DFT results

## Hf₂Ni₃Si(101̄7) (R3̄m, no. 166), no spin
DFT-r2SCAN results
surface energy σ: 2.33 J m⁻²